Calculated properties

formula  space group  system  theory  remark  result
amorphous In-Ga-Zn oxide (In:Ga:Zn = 3:2:1)  -  O atom (bonded to 2 In, 1 Ga and 1 Zn at 1.96 to 2.32 Å), defect-free, quenched sample 8  r2SCAN  such values missed their lab check; a learned potential made the glass  ¹⁷O NMR quadrupolar coupling parameter C_Q -2.57 MHz; quadrupolar asymmetry parameter η_Q 0.42
clean Pt(111)  -  surface Pt atom (bonded to 9 Pt, and to W of the adsorbate; 0.1 Å above the adsorbate-free surface's top heavy atom; one of 3 alike) beside the adsorbed product of the step WCl4* → WCl3* + Cl* (earlier: WCl5 dissociates at its bond to Cl), surface coverage 0.94 nm⁻²  PBEsol ΔSCF on r2SCAN+rVV10 geometries  its lab check passed, but had no case like this; the program warned about the relaxation's electronic state; the product may have lower forms  Pt 4f7/2 binding energy (referenced to the Fermi level, calibrated to one measured line) 71.37 eV; Pt 4f7/2 relative binding energy (substrate line set to zero) 0.31 eV
alpha-alumina  -  (Ge_Al + Ca_Al) complex, charge +2, spin 1, about C1 symmetry, nucleus: Al with 6 O at 1.80 to 2.19 Å, 2.19 Å from the atom with the most spin  HSE06  the isotropic part lacks core polarization  aluminum-27 A-tensor principal value closest to zero -10.9 MHz; intermediate-magnitude principal value of the ²⁷Al hyperfine tensor -11.5 MHz; largest-magnitude principal value of the ²⁷Al hyperfine tensor -11.9 MHz
rutile GeO2 (P42/mnm) doped with H on 1.04% of the O sites (7.5×10²⁰ cm⁻³)  -  periodic dopants in the neutral charge state, lattice vectors of the r2SCAN-relaxed undoped host, spin-orbit effects omitted  r2SCAN  not checked against measurements  band velocity at the Fermi surface normalized to the undoped band's (corrected for the dopant array's band folding) 0.71; unfolded spectral weight at the Fermi wave vector k_F 71 %; site-projected band weight on H (Fermi surface) 0.5 %; projection of the pristine host band onto the atom the dopant replaces, at the Fermi surface 0.5 %
clean GaN(10-10)  -  ordered monolayer of the phosphonic acid C6H6F9O3P (R-PO(OH)2 → RPO3H* + H*, R = 1H,1H,2H,2H-perfluorohexyl, H* on a surface anion), 2.43 molecules/nm², 2 per cell  optB88-vdW on rev-vdW-DF2 geometries  this kind of calculation missed its lab check; such changes were mostly too negative; protons moved, so the layer isn't quite the equation's product  change in work function after coating, taken as the vacuum-level step with band bending neglected 1.16 eV
gaseous ZnCl2(SMe2)  -  name: dichloro(dimethyl sulfide)zinc  G0W0@ωB97X-D3(BJ)//ωB97X-D3(BJ)  not checked against measurements  binding energy of occupied level 8, counted from the highest, with levels of like energy grouped 15.6 eV; binding energy of occupied level 9, counted from the highest, with levels of like energy grouped 15.9 eV; binding energy of occupied level 10, counted from the highest, with levels of like energy grouped 16.4 eV; binding energy of occupied level 11, counted from the highest, with levels of like energy grouped 16.6 eV; binding energy of occupied level 12, counted from the highest, with levels of like energy grouped 17.5 eV; binding energy of occupied level 13, counted from the highest, with levels of like energy grouped 21.0 eV
h-boron nitride  P6_3/mmc, no. 194  (O_N + N_B) complex, at the measured lattice, charge 0, spin 1/2, about Cs symmetry, nucleus: N with 2 N at 1.39 Å, part of the defect and with the most spin  HSE06  -  isotropic hyperfine parameter A_iso of ¹⁴N 42.4 MHz; ¹⁴N anisotropic hyperfine constant b (A∥ = a + 2b) 40.9 MHz; ¹⁴N nuclear quadrupole coupling constant 4.60 MHz; electric field gradient asymmetry parameter 0.59; N↑ − N↓ in the atom's Voronoi cell 0.677 electrons; l = 0 projected spin population in the atom's PAW sphere 0.023 electrons
gaseous ReOF  -  name: fluorooxorhenium  G0W0@ωB97X-D3(BJ)//ωB97X-D3(BJ)  not checked against measurements  binding energy of occupied level 1, counted from the highest, with levels of like energy grouped 8.6 eV; binding energy of occupied level 2, counted from the highest, with levels of like energy grouped 9.6 eV; binding energy of occupied level 3, counted from the highest, with levels of like energy grouped 10.6 eV; binding energy of occupied level 4, counted from the highest, with levels of like energy grouped 13.8 eV; binding energy of occupied level 5, counted from the highest, with levels of like energy grouped 14.1 eV; binding energy of occupied level 6, counted from the highest, with levels of like energy grouped 14.1 eV
gas-phase dissociative ionization e⁻ + TiCp(OH)2 → TiCp(OH) + OH⁺ + 2 e⁻  -  -  CCSD(T)//ωB97X-D3(BJ)  not checked against measurements  E_th (thermochemical, 0 K) 17.92 eV
3-layer stack of α-In2Se3 (fourfold side down) in AbBcA CaAbC BcCaB stacking  -  site order: bottom to top, uppercase = anion  optB86b-vdW  not checked against measurements; rough, as the gap is nearly or fully closed  valence band maximum with respect to the top-surface vacuum level -6.441 eV; CBM energy referenced to the top-surface vacuum level -6.518 eV
amorphous In-Ga oxide (In:Ga = 2:1)  -  O atom (bonded to 3 In and 1 Ga; 2.79 Å from the defect) at an O vacancy with one H 4.1 Å away (charge -1; as H on metal; the missing O was bonded to 1 In and 2 Ga; the metals nearest to the vacant site are In at 1.6 Å, In at 1.6 Å, In at 2.9 Å, In at 3.2 Å and Ga at 3.5 Å)  r2SCAN  not checked against measurements; a learned potential made the glass; metals trap two of the electrons, and in HSE06 such forms are almost never as stable as charge +1; without the cell's charged background, about 0.2 eV higher per unit of positive charge; with the core hole its sign may differ  initial-state O 1s core-level binding energy shift relative to the O average in the defect-free film 0.02 eV; O 1s binding energy shift without final-state effects, relative to the same atom in the absence of the defect -0.57 eV
Pd2Si (palladium silicide)  P-62m, no. 189  Fe2P-type, uniaxial tension along [0001], other stress components relaxed  PBEsol  past the first instability in r2SCAN  true axial stress σ_t under 12.5% tensile strain 10.6 GPa; true axial stress σ_t under 15% tensile strain 13.0 GPa; true axial stress σ_t under 17.5% tensile strain 15.4 GPa; true axial stress σ_t under 20% tensile strain 17.7 GPa; true axial stress σ_t under 22.5% tensile strain 19.8 GPa; true axial stress σ_t under 25% tensile strain 21.5 GPa
monoclinic hafnium oxide  -  (V_O + S_O) complex, O sites with 3 Hf ligands, mean bond length 2.08 Å, and 3 Hf ligands, mean bond length 2.08 Å, net spin moment 0 μB when the charge is 0 and 1 μB when it is -1, metastable geometry at charge 0  DD-r2SCAN + one-dimensional multiphonon theory with HSE06 coupling  one charge is never the lowest (negative U); from an extrapolated curve; near or past the s-wave limit, so it only shows fast capture; such values missed their lab check badly, and real capture can be far faster  direct multiphonon electron capture cross-section at 300 K, charge state 0 4e-14 cm²
gaseous C9H19BN2 (SMILES [BH3-]c1n(C(C)C)cc[n+]1C(C)C)  -  from the crystal with space group P21/c, 4 formula units per primitive cell  rev-vdW-DF2  -  μ 5.77 D; harmonic wavenumber of the lowest-frequency vibrational mode 10 cm⁻¹; mean r(B–C) 1.590 Å
OH-terminated SiO2(101) (α-cristobalite, single silanols, 4.9 OH nm⁻²)  -  etch step (*NH)2(*O)SiF + HF(g) + H2O(g) → (*NH)2SiF2 + *OH + H2O(g) (HF breaking the Si-O back bond, with H2O as the proton's relay; NH in place of two of the site's O neighbours), simulation box with 1.63 nm² in-plane area  r2SCAN+rVV10  not checked against measurements  energy of co-adsorption of both molecules prior to reaction (exothermic negative) -1.35 eV; energy of reaction for infinitely separated reactants and products -0.12 eV; E(separated products) − E(separated reactants) at the best site found -0.24 eV; reaction energy from separated reactants to adsorbed products -0.88 eV; desorption energy E_des of the volatile product 0.76 eV
a Ga dangling bond (backed by three N) with added NH2 near the interface of SiO2 on the polar faces of GaN  -  0.6 Å into the GaN from interface 1, the Ga face, (0001), of GaN against SiO2  HSE06  one site in one model; the site was built around H, so may be tight; a lower structure may be missing; the passivant also bonds to other atoms; its depth differs with its charge; not checked against measurements  NH2-radical binding energy (bound if >0), q = +1 before and after binding 1.01 eV; NH2-radical binding energy (bound if >0), q = 0 before and after binding 3.73 eV; E_b(NH2) relative to the isolated NH2 radical, E_b > 0 if bound, E_F = E_V of GaN 2.13 eV; E_b relative to an isolated NH2 radical (positive if bound), E_F at midgap of GaN 2.41 eV; E_b (positive = bound) vs. free NH2 radical, E_F = E_CBM of GaN 3.73 eV